Simulation summary

Calculations on the first transition state in the aqueous cleavage of the Si-Ge bond of SiH2(GeH3)-GeH3 (a cluster model of SiGe) by OH⁻ (3 further explicit waters, etchant at 1 mol/L, associative path; at this point: Si-O forms) with B3LYP-D4/C-PCM yield an internuclear distance of the scissile Si–Ge bond to the leaving group of 2.386 Å, an imaginary frequency magnitude of 126 cm-1, a Si-O distance (forming bond) of 2.336 Å and a bond angle between the attacking and departing groups of 82 deg. With B3LYP-D4/C-PCM, we obtain for the first transition state in SiGe hydrolysis in liquid water, modeled as Si-Ge bond breaking in the SiH(GeH3)(SiH3)-GeH3 cluster (3 further explicit waters, in pure water, associative path; at this point: Si-O forms and 2 H transfers) an internuclear distance of the scissile Si–Ge bond to the leaving group of 2.666 Å, an imaginary frequency magnitude of 470 cm-1, a Si-O distance (forming bond) of 1.858 Å and a bond angle between the attacking and departing groups of 176 deg. Calculations on the first intermediate in the aqueous oxidation of the Si-Ge bond of Si(OH)3-GeH3 (a cluster model of SiGe) by peracetic acid (3 further explicit waters, etchant at 1 mol/L, multistep oxidation; at this point: adduct) with B3LYP-D4/C-PCM yield an internuclear distance of the scissile Si–Ge bond to the leaving group of 2.428 Å. Calculations on TS1 for Si–Ge bond cleavage in Si(OH)3-GeH3 (SiGe cluster model) by aqueous HF2⁻ (3 further explicit waters, etchant at 1 mol/L, associative path; at this point: Si-F forms and H transfer) with B3LYP-D4/C-PCM yield an internuclear distance of the scissile Si–Ge bond to the leaving group of 2.383 Å, an imaginary frequency magnitude of 104 cm-1, a Si-F distance (forming bond) of 2.118 Å and a bond angle between the attacking and departing groups of 80 deg. Calculations on the second intermediate in the cleavage of the Si–Ge bond of the SiGe cluster model Si(GeH3)2F-GeH3 by HF2⁻ in aqueous solution (3 further explicit waters, etchant at 1 mol/L, associative path; at this point: with the bond broken and a new group on the center) with B3LYP-D4/C-PCM yield an internuclear distance of the scissile Si–Ge bond to the leaving group of 4.197 Å. Calculations on the second transition state in the aqueous cleavage of the Si-Ge bond of SiH3-GeH3 (a cluster model of SiGe) by HF (3 further explicit waters, etchant at 1 mol/L, associative path; at this point: Si-Ge breaks and 2 H transfers) with B3LYP-D4/C-PCM yield an internuclear distance of the scissile Si–Ge bond to the leaving group of 3.327 Å and an imaginary frequency magnitude of 466 cm-1. Calculations on the third transition state in the aqueous cleavage of the Si-Ge bond of SiH2(GeH3)-GeH3 (a cluster model of SiGe) by OH⁻ (3 further explicit waters, etchant at 1 mol/L, associative path; at this point: H transfer) with B3LYP-D4/C-PCM yield an internuclear distance of the scissile Si–Ge bond to the leaving group of 4.142 Å and an imaginary frequency magnitude of 1321 cm-1. Calculations on the intermediate in the aqueous oxidation of the Si-Ge bond of SiH(GeH3)(OH)-GeH3 (a cluster model of SiGe) by HO2⁻ (3 further explicit waters, etchant at 1 mol/L, multistep oxidation; at this point: adduct) with B3LYP-D4/C-PCM yield an internuclear distance of the scissile Si–Ge bond to the leaving group of 2.553 Å. Calculations on the first intermediate in the aqueous cleavage of the Si-Ge bond of Si(GeH3)2F-GeH3 (a cluster model of SiGe) by F⁻ (3 further explicit waters, etchant at 1 mol/L, associative path; at this point: adduct) with B3LYP-D4/C-PCM yield an internuclear distance of the scissile Si–Ge bond to the leaving group of 2.395 Å. With B3LYP-D4/C-PCM, we obtain for the first transition state in SiGe hydrolysis in liquid water, modeled as Si-Ge bond breaking in the SiH2(GeH3)-GeH3 cluster (3 further explicit waters, in pure water, associative path; at this point: Si-O forms and 2 H transfers) an internuclear distance of the scissile Si–Ge bond to the leaving group of 2.394 Å, an imaginary frequency magnitude of 399 cm-1, a Si-O distance (forming bond) of 1.860 Å and a bond angle between the attacking and departing groups of 92 deg. With B3LYP-D4/C-PCM, we obtain for the first intermediate in the aqueous cleavage of the Si-Ge bond of SiH(GeH3)(SiH3)-GeH3 (a cluster model of SiGe) by water (3 further explicit waters, in pure water, associative path; at this point: adduct) an internuclear distance of the scissile Si–Ge bond to the leaving group of 2.951 Å, a new Si–O bond length of 1.756 Å and a ∠(new bond, bond to LG) of 170 deg. Calculations on the first transition state for Si-Ge bond cleavage by F⁻ in the SiGe cluster model SiH3-GeH3 in water (3 further explicit waters, etchant at 1 mol/L, associative path; at this point: Si-F forms) with B3LYP-D4/C-PCM yield an internuclear distance of the scissile Si–Ge bond to the leaving group of 2.449 Å, an imaginary frequency magnitude of 115 cm-1, a Si-F distance (forming bond) of 2.174 Å and a bond angle between the attacking and departing groups of 180 deg. Calculations on the second transition state in the aqueous oxidation of the Si-Ge bond of SiH(OH)2-GeH3 (a cluster model of SiGe) by HO2⁻ (3 further explicit waters, etchant at 1 mol/L, multistep oxidation; at this point: Ge-O forms, Si-Ge breaks, O-O breaks and H transfer) with B3LYP-D4/C-PCM yield an internuclear distance of the scissile Si–Ge bond to the leaving group of 2.607 Å and an imaginary frequency magnitude of 402 cm-1. Calculations on the second transition state in the aqueous oxidation of the Si-Ge bond of SiH-Ge at a corner of a ten-atom cage cut from silicon and capped with H, as on a (111) face, with Si elsewhere (a cluster model of SiGe) by HO2⁻ (3 further explicit waters, etchant at 1 mol/L, multistep oxidation; at this point: Ge-O forms, Si-Ge breaks and O-O breaks) with B3LYP-D4/C-PCM yield an internuclear distance of the scissile Si–Ge bond to the leaving group of 2.870 Å and an imaginary frequency magnitude of 441 cm-1. Calculations on the second transition state in the aqueous cleavage of the Si-Ge bond of Si(GeH3)(OH)2-GeH3 (a cluster model of SiGe) by F⁻ with NH4⁺ (3 further explicit waters, etchant at 1 mol/L, its parts already together, associative path; at this point: Si-Ge breaks) with B3LYP-D4/C-PCM yield an internuclear distance of the scissile Si–Ge bond to the leaving group of 2.981 Å and an imaginary frequency magnitude of 84 cm-1. Calculations on the first transition state in the aqueous cleavage of the Si-Ge bond of SiH3-GeH3 (a cluster model of SiGe) by OH⁻ (3 further explicit waters, etchant at 1 mol/L, associative path; at this point: Si-O forms) with B3LYP-D4/C-PCM yield an internuclear distance of the scissile Si–Ge bond to the leaving group of 2.382 Å, an imaginary frequency magnitude of 108 cm-1, a Si-O distance (forming bond) of 2.425 Å and a bond angle between the attacking and departing groups of 80 deg. With B3LYP-D4/C-PCM, we obtain for the first transition state in the aqueous cleavage of the Si-Ge bond of SiH2(GeH3)-GeH3 (a cluster model of SiGe) by HF (3 further explicit waters, etchant at 1 mol/L, associative path; at this point: Si-F forms and 2 H transfers) an internuclear distance of the scissile Si–Ge bond to the leaving group of 2.515 Å, an imaginary frequency magnitude of 432 cm-1, a Si-F distance (forming bond) of 1.918 Å and a bond angle between the attacking and departing groups of 177 deg. Calculations on the third transition state in the aqueous cleavage of the Si-Ge bond of SiH(GeH3)(OH)-GeH3 (a cluster model of SiGe) by OH⁻ (3 further explicit waters, etchant at 1 mol/L, associative path; at this point: H transfer) with B3LYP-D4/C-PCM yield an internuclear distance of the scissile Si–Ge bond to the leaving group of 4.118 Å and an imaginary frequency magnitude of 1417 cm-1. Calculations on the first intermediate in the aqueous cleavage of the Si-Ge bond of Si(GeH3)(OH)2-GeH3 (a cluster model of SiGe) by water (helped by ethylenediamine) (3 further explicit waters, etchant at 1 mol/L, associative path; at this point: adduct) with B3LYP-D4/C-PCM yield an internuclear distance of the scissile Si–Ge bond to the leaving group of 2.577 Å. With B3LYP-D4/C-PCM, we obtain for the third intermediate in the aqueous cleavage of the Si-Ge bond of Si(OSiH3)2(GeH3)-GeH3 (a cluster model of SiGe under its native oxide) by F⁻ (3 further explicit waters, etchant at 1 mol/L, associative path; at this point: with the bond broken and a new group on the center) an internuclear distance of the scissile Si–Ge bond to the leaving group of 4.382 Å, a new Si–F bond length of 1.723 Å and a ∠(new bond, bond to LG) of 138 deg. Calculations on the intermediate state in Si-Ge bond cleavage by HF2⁻(aq) in SiGe represented by the cluster SiH(SiH3)2-GeH3 (3 further explicit waters, etchant at 1 mol/L, associative path; at this point: adduct) with B3LYP-D4/C-PCM yield an internuclear distance of the scissile Si–Ge bond to the leaving group of 2.527 Å, a new Si–F bond length of 1.975 Å and a ∠(new bond, bond to LG) of 176 deg. With B3LYP-D4/C-PCM, we obtain for the first intermediate in the aqueous cleavage of the Si-Ge bond of SiHF2-GeH3 (a cluster model of SiGe) by HF2⁻ (3 further explicit waters, etchant at 1 mol/L, associative path; at this point: adduct) an internuclear distance of the scissile Si–Ge bond to the leaving group of 2.400 Å. With B3LYP-D4/C-PCM, we obtain for transition state 1 in the aqueous-phase Si–Ge scission of the SiGe model cluster SiH2(OH)-Ge(GeH3)3 by HF (3 further explicit waters, etchant at 1 mol/L, associative path; at this point: Si-F forms and 2 H transfers) an internuclear distance of the scissile Si–Ge bond to the leaving group of 2.419 Å, an imaginary frequency magnitude of 526 cm-1, a Si-F distance (forming bond) of 1.924 Å and a bond angle between the attacking and departing groups of 87 deg. With B3LYP-D4/C-PCM, we obtain for the 2nd TS for Si-Ge cleavage with OH⁻(aq) as the etching species and the Si(OH)3-GeH3 cluster standing in for SiGe (3 further explicit waters, etchant at 1 mol/L, associative path; at this point: Si-Ge breaks) an internuclear distance of the scissile Si–Ge bond to the leaving group of 2.953 Å and an imaginary frequency magnitude of 132 cm-1. Calculations on the second transition state in the aqueous oxidation of the Si-Ge bond of SiH2(OH)-Ge(GeH3)3 (a cluster model of SiGe) by peracetic acid (3 further explicit waters, etchant at 1 mol/L, multistep oxidation; at this point: 2 H transfers) with B3LYP-D4/C-PCM yield an internuclear distance of the scissile Si–Ge bond to the leaving group of 2.430 Å and an imaginary frequency magnitude of 482 cm-1. With B3LYP-D4/C-PCM, we obtain for the first transition state in the aqueous oxidation of the Si-Ge bond of Si(GeH3)(OH)2-GeH3 (a cluster model of SiGe) by H2O2 (3 further explicit waters, etchant at 1 mol/L, multistep oxidation; at this point: Si-O forms and H transfer) an internuclear distance of the scissile Si–Ge bond to the leaving group of 2.403 Å, an imaginary frequency magnitude of 374 cm-1, a Si-O distance (forming bond) of 1.999 Å and a bond angle between the attacking and departing groups of 88 deg. Calculations on the third transition state in the aqueous cleavage of the Si-Ge bond of SiH(SiH3)2-GeH3 (a cluster model of SiGe) by water (3 further explicit waters, in pure water, direct path with no adduct; at this point: 2 H transfers) with B3LYP-D4/C-PCM yield an internuclear distance of the scissile Si–Ge bond to the leaving group of 4.095 Å and an imaginary frequency magnitude of 1326 cm-1. With B3LYP-D4/C-PCM, we obtain for the third transition state in the aqueous cleavage of the Si-Ge bond of Si(GeH3)(OH)2-GeH3 (a cluster model of SiGe) by water (helped by NH3) (3 further explicit waters, etchant at 1 mol/L, associative path; at this point: H transfer) an internuclear distance of the scissile Si–Ge bond to the leaving group of 4.171 Å and an imaginary frequency magnitude of 1273 cm-1. With B3LYP-D4/C-PCM, we obtain for the second intermediate in the aqueous cleavage of the Si-Ge bond of Si(OSiH3)(GeH3)2-GeH3 (a cluster model of SiGe under its native oxide) by F⁻ (3 further explicit waters, etchant at 1 mol/L, associative path; at this point: with the bond broken and a new group on the center) an internuclear distance of the scissile Si–Ge bond to the leaving group of 4.153 Å, a new Si–F bond length of 1.645 Å and a ∠(new bond, bond to LG) of 172 deg. Calculations on the second transition state in the aqueous cleavage of the Si-Ge bond of Si(OSiH3)(GeH3)2-GeH3 (a cluster model of SiGe under its native oxide) by HF (3 further explicit waters, etchant at 1 mol/L, associative path; at this point: Si-Ge breaks and H transfer) with B3LYP-D4/C-PCM yield an internuclear distance of the scissile Si–Ge bond to the leaving group of 3.412 Å and an imaginary frequency magnitude of 156 cm-1. Calculations on the second intermediate species formed as HF splits the silicon–germanium bond of Si(OH)3-GeH3 (a cluster mimicking SiGe) in aqueous solution (3 further explicit waters, etchant at 1 mol/L, associative path; at this point: with the bond broken and a new group on the center) with B3LYP-D4/C-PCM yield an internuclear distance of the scissile Si–Ge bond to the leaving group of 4.297 Å, a new Si–F bond length of 1.607 Å and a ∠(new bond, bond to LG) of 151 deg.